DFT results

We ran B3LYP-D4/C-PCM on the third transition state in the aqueous cleavage of the Si-Si bond of SiH3-SiH3 (a cluster model of silicon) by NH3 (3 further explicit waters, etchant at 1 mol/L, direct path with no adduct; at this point: 2 H transfers) and found that its Si-Si bond distance (bond to the leaving group) is 5.760 angstrom and its modulus of the imaginary frequency ωi is 1165 cm⁻¹.